Cs2NaMnH6 (No. 164), spin-parallel state by HSE06 → largest on-site spin moment 2.144 μ_B